First-principles data

formula & space group & system & theory & mean atomic volume [Å³/atom] \\
\hline
AlCuAg & P3m1 & P = 9 GPa & DFT (PBEsol) & 13.6 \\